Q: What does r²SCAN ΔSCF give for a Zn atom (neighbours O at 1.88, 1.92, 2.03 and 2.16 Å; nearest metal In at 3.09 Å; 3.86 Å from the defect) at an O vacancy (charge +2; the missing O was bonded to 3 In and 1 Zn; nearest metals In at 2.4 Å, In at 2.6 Å, Zn at 2.8 Å, In at 3.2 Å and Zn at 3.3 Å) in a-InGaZnO₄ (low density, 5.24 g/cc) (remark: not checked against measurements; a learned potential made the glass; includes a lasting rearrangement of the glass; without the cell's charged background, about 0.2 eV higher per unit of positive charge)?
A: The zinc 2p core-level binding energy minus its mean value in the film without defects is -0.73 eV.